Simulation summary

1. Pb2CdS3 [Immm], (001) surface, 12.1 Å film: HSEsol electron affinity χ 3.15 eV
2. InSnBr3 [R-3], (10-10) surface, 4.5 Å film: HSE12s electron affinity χ 2.69 eV
3. BeZn2SeTe2 [P3m1], (11-20) surface, 4.1 Å film: DFT-r2SCAN electron affinity χ 2.70 eV
4. Ba3Cu2O5 (barium copper oxide), slab model of the (010) surface, ≈8-Å-thick layer with the outermost Ba substituted by Sr, indices in the ordered crystal's lattice basis: DFT-HSE06 electron affinity χ 2.91 eV
5. BaCaCdAs2 (barium calcium cadmium arsenide) [Cmc21], (1 1 0) surface plane, 8.6-Å-thick slab: r²SCAN+D3(BJ)-ATM electron affinity χ 2.03 eV
6. lithium zinc phosphate (1 0 0) [I-4], 7.1-Å-thick slab: vdW-DF3-opt1 electron affinity χ 3.98 eV
7. InGaAl2P2Sb2 (0 1 0) [Cm], 4.1-Å-thick slab: PBEsol+D3(BJ) electron affinity χ 3.57 eV
8. GaN, (110) film, about 8 Å thick, with Sc for the outermost Ga: DFT-PBEsol electron affinity χ 2.50 eV
9. Cd4ZnSe5 (cadmium zinc selenide) [R3m], (11-20) surface plane, 8.5-Å-thick slab: r²SCAN+D3(BJ) electron affinity χ 4.13 eV
10. InScO3 [R3m], (11-20) surface, 3.4 Å film: DFT-PBEsol electron affinity χ 3.60 eV
11. Tl2GeF6 [P-3m1], (11-20) surface, 5.8 Å film: DFT (LDA) electron affinity χ 2.72 eV
12. CsHg2GaSe4 (cesium mercury gallium selenide), slab model of the (001) surface, ≈9-Å-thick layer with the outermost Hg substituted by Cd, indices in the ordered crystal's lattice basis: DFT-HSE06 electron affinity χ 3.53 eV
13. BaPbHgO2Br2 (0 1 0) [Cm], 6.2-Å-thick slab: DFT-r2SCAN electron affinity χ 2.43 eV
14. STO (10-11) [R-3], 13.3-Å-thick slab: PBEsol+U electron affinity χ 0.31 eV; vs observed: SrTiO3 (Pm-3m): electron affinity 3.9 eV
15. AuInTe2 (gold indium telluride) [P21], (1 0 0) surface plane, 6.8-Å-thick slab: DFT-r2SCAN electron affinity χ 4.35 eV
16. Ag2ClBr [I-42d], (110) surface, 4.2 Å film: DFT-r2SCAN electron affinity χ 3.69 eV
17. Ga5P3As2 [Imm2], (100) surface, 7.8 Å film: r²SCAN+D4 electron affinity χ 3.99 eV
18. YbCeSe3 [Cmcm], (110) surface, 3.8 Å film: DFT-HSE06 (remark: doubtful: this k-mesh is coarse for a metal) electron affinity χ 4.65 eV
19. Al2MoO6 (aluminum molybdenum oxide) [P42/mnm], (1 0 0) surface plane, 9.0-Å-thick slab: DFT-PBEsol electron affinity χ 6.68 eV
20. magnesium germanium nitride (1 1 0) [I-42d], 6.6-Å-thick slab: DFT-PBEsol electron affinity χ 3.62 eV
21. AuO (gold oxide) [I41/a], (1 1 0) surface plane, 9.6-Å-thick slab: WC electron affinity χ 6.30 eV
22. RhNbO4 (rhodium niobium oxide) [P2/c], (0 0 1) surface plane, 10.2-Å-thick slab: HISS electron affinity χ 4.82 eV
23. SrNi2ZnF8 (strontium nickel zinc fluoride) [Cmmm], (0 1 0) surface plane, 10.5-Å-thick slab: DFT-HSE06 electron affinity χ 2.79 eV
24. YBiO2I2 [P4mm], isolated sheet, N = 3 layers: DFT (LDA) (remark: doubtful) electron affinity χ 5.07 eV
25. NaPbIrH6 (sodium lead iridium hydride) [F-43m], (1 1 0) surface plane, 10.4-Å-thick slab: DFT (LDA) electron affinity χ 3.07 eV
26. Ti2RuNiSb2 (titanium ruthenium nickel antimonide) [I-42d], (1 1 0) surface plane, 8.5-Å-thick slab: TASK electron affinity χ 3.54 eV
27. AgIn2SbTe2 (0 1 0) [Cmc21], 11.8-Å-thick slab: DFT-HSE06 electron affinity χ 3.88 eV
28. HgGaTeI, isolated sheet: WC (remark: doubtful) electron affinity χ 4.06 eV
29. CaMgTaN3 (calcium magnesium tantalum nitride) [P21/m], (1 0 0) surface plane, 11.5-Å-thick slab: DFT-r2SCAN electron affinity χ 1.88 eV
30. orthorhombic calcium titanate (0 0 1) [Pnma], 5.3-Å-thick slab: DFT-r2SCAN electron affinity χ 2.83 eV
31. NaHgPS4 (1 0 0) [I-4], 15.9-Å-thick slab: DFT (LDA) (remark: doubtful: the cells may differ in a second way, such as a distortion that only some of them made, so their differences needn't come from the stated change) electron affinity χ 3.35 eV
32. RaF2 [Fm-3m], (111) surface, 11.0 Å film: DFT-r2SCAN electron affinity χ 0.97 eV